With DFT (PBEsol), we obtain for the point defect Ag_Ni in PtNi2 (P-3m1, no. 164) (under -3% of biaxial strain in the (0001) plane ({111} on the underlying cubic axes), 25% Ag) an average DOS within approximately ±0.4 eV of the Fermi level of 1.183 states/eV per atom, a spin polarization P close to the Fermi level of -53.40 %, a total spin magnetic moment of the cell of 2.23 Bohr magnetons and a highest spin magnetic moment among all atomic sites of 0.717 Bohr magnetons.

Calculations on the point defect Zr_Hf (site 1 of 3) in ordered Hf1.5Ti0.5CN (R3m, no. 160) (8.33% Zr) with r2SCAN meta-GGA yield an average DOS within approximately ±0.4 eV of the Fermi level of 0.260 states/eV per atom.

With DFT (PBEsol), we obtain for a neutral Cs vacancy in Cs2CuF6 (Fm-3m) (36-atom cell) (remark: doubtful) an average DOS within approximately ±0.4 eV of the Fermi level of 0.355 states/eV per atom and a spin polarization P close to the Fermi level of 68.91 %.

Calculations on δ-WN (P-6m2) with DFT (PBE) yield an average DOS within approximately ±0.4 eV of the Fermi level of 0.504 states/eV per atom.

Calculations on Pd12InPb3 (Im-3m, no. 229) with DFT (PBE) (remark: doubtful) yield an average DOS within approximately ±0.4 eV of the Fermi level of 0.421 states/eV per atom.

Calculations on the point defect Ge_P (next to 1 B) in AlBP2 (C2/m, no. 12) (6.25% Ge) with revPBE+D3(BJ) yield an average DOS within approximately ±0.4 eV of the Fermi level of 0.114 states/eV per atom.

Calculations on WVO4 (P-6m2, no. 187) with r2SCAN+rVV10 yield an average DOS within approximately ±0.4 eV of the Fermi level of 0.177 states/eV per atom, a spin polarization P close to the Fermi level of -45.44 % and a highest spin magnetic moment among all atomic sites of 0.758 Bohr magnetons.

With GFN1-xTB (tight binding), we obtain for Si2GeC (Ama2, no. 40) an average DOS within approximately ±0.4 eV of the Fermi level of 0.093 states/eV per atom and a ΔE_mix vs. Ama2 SiGe and Ama2 SiC of -155.3 meV atom⁻¹.